Calculated properties

compound, symmetry, case, functional, result
KRbH₂S₂O₆, "P1, #1", +1.5% axial strain in the [001] direction, HSE06+BSE, binding energy of the lowest direct exciton 2.294 eV; energy of the lowest bright exciton 4.365 eV; refractive index at 589 nm with excitons 1.679
BiSc₃Se₂, "Immm, #71", -, TASK, density of states within about 0.2 eV of the Fermi level 0.532 states/eV per atom
MoTi₃, "Immm, #71", -, rVV10, density of states within about 0.2 eV of the Fermi level 1.340 states/eV per atom; mean Fermi velocity 2.661 10⁵ m/s
ZrIrCuAl, P4/nmm, -, PET-OMat-S (machine-learned potential), energy relative to the F-43m order 44.02 meV/atom